| Formula | Space group | Functional | Result |
|---|---|---|---|
| AlCsI$_{2}$Se | Immm, #71 | r2SCAN+rVV10 | net magnetic moment μ 0.00 μB/atom |
| Na6Si2O7 | P1 | HSE06 | theoretical electronic band gap 4.77 eV |